Simulation summary

The (10-11) surface of Cr<sub>7</sub>Nb<sub>6</sub> (R-3m) (film thickness 8.3 Å) was studied in r²SCAN, where its mean nearest-neighbour distance equals 2.434 Å, its vertical distance between the film's topmost and bottommost nuclei equals 7.322 Å and its minimum atomic pair distance r<sub>min</sub> equals 2.020 Å. Within PBEsol, a (100) thin film of GeLaTa (film thickness ~8 Å, plane indexed on the ordered lattice, Ce replacing the outermost La atoms) is found to have a mean nearest-neighbour distance of 2.788 Å, a thickness between the outermost atoms of 6.208 Å and a distance from a substituted site to the nearest host atom in the film of 3.003 Å. The (001) surface of F<sub>4</sub>Zr (P2<sub>1</sub>/c) (film thickness 3.8 Å) was studied in HSE06, where its mean nearest-neighbour distance equals 1.963 Å, its vertical distance between the film's topmost and bottommost nuclei equals 3.681 Å and its minimum atomic pair distance r<sub>min</sub> equals 1.902 Å. A (10-10) thin film of Ag<sub>6</sub>Ba<sub>2</sub>La (thickness ≈ 7 Å, indexed as {11-20} in the underlying hexagonal cell, Au substituted for the outermost Ag) was studied in PBEsol, where its mean nearest-neighbour distance equals 2.876 Å, its thickness between the outermost atoms equals 4.714 Å and its distance from a substituted site to the nearest host atom in the film equals 2.664 Å. The (100) surface of Au<sub>2</sub>Zn<sub>3</sub> (Fdd2) (film thickness 6.9 Å) was studied in r²SCAN, where its mean nearest-neighbour distance equals 2.600 Å, its vertical distance between the film's topmost and bottommost nuclei equals 5.090 Å and its minimum atomic pair distance r<sub>min</sub> equals 2.552 Å. The (100) surface of Co<sub>3</sub>Ga (I4/mmm) (film thickness 5.4 Å) was studied in r²SCAN, where its mean nearest-neighbour distance equals 2.476 Å, its vertical distance between the film's topmost and bottommost nuclei equals 3.957 Å and its minimum atomic pair distance r<sub>min</sub> equals 2.461 Å. The (001) surface of TaNi (P4/nmm) (11.5 Å film) was studied in r²SCAN, where its mean nearest-neighbour distance equals 2.533 Å, its vertical distance between the film's topmost and bottommost nuclei equals 9.523 Å and its minimum atomic pair distance r<sub>min</sub> equals 2.510 Å. The (110) surface of Cd<sub>2</sub>SSe<sub>2</sub>Zn (Cmc2<sub>1</sub>) (film thickness 6.2 Å) was studied in HSE06, where its mean nearest-neighbour distance equals 2.422 Å, its vertical distance between the film's topmost and bottommost nuclei equals 5.865 Å and its minimum atomic pair distance r<sub>min</sub> equals 2.324 Å.